DFT results

With r2SCAN meta-GGA, we obtain for Hf4C2BiP [P-6m2, No. 187] a σ_abs/V for a small spherical nanoparticle in water at λ = 400–700 nm of 19 μm²/μm³ and a σ_abs/V for a small spherical nanoparticle in water at λ = 700–1350 nm of 4.1 μm²/μm³. Calculations on Ca2Rh5Ga2Sb [P4/mbm] with r2SCAN meta-GGA yield a σ_abs/V for a small spherical nanoparticle in water at λ = 400–700 nm of 20 μm²/μm³ and a σ_abs/V for a small spherical nanoparticle in water at λ = 700–1350 nm of 4.9 μm²/μm³. With r2SCAN meta-GGA, we obtain for Mg2ZrSn [P4/mmm, No. 123] a σ_abs/V for a small spherical nanoparticle in water at λ = 400–700 nm of 16 μm²/μm³ and a σ_abs/V for a small spherical nanoparticle in water at λ = 700–1350 nm of 6.4 μm²/μm³. Calculations on SrZnC [C2/m, No. 12] with r2SCAN meta-GGA yield a σ_abs/V for a small spherical nanoparticle in water at λ = 400–700 nm of 49 μm²/μm³ and a σ_abs/V for a small spherical nanoparticle in water at λ = 700–1350 nm of 8.0 μm²/μm³.